Crystal & Method & Mean electron mass [m_e] \\
\hline
antifluorite Ca$_2$Si & GGA-PBEsol & 0.37 \\